DFT results

r2SCAN meta-GGA predicts that the (11-2) surface of In2SnO5 (C2/c) has a surface energy of 1.27 J m⁻². r2SCAN meta-GGA gives a (101) slab of Mo1 W1 Zr1 (Imma) a vacuum work function of 3.06 eV.